Mg3Ta6O11 [P-3m1], (10-10) surface, ending in half a plane of O over MgO, from the bulk band edges by DFT (r2SCAN) => IP 3.9 eV
LaOS [Cmce, no. 64], (311)-oriented surface, terminated by O$_2$S over La$_4$S$_2$, from the bulk band edges by hybrid DFT (HSE06) => IP 4.8 eV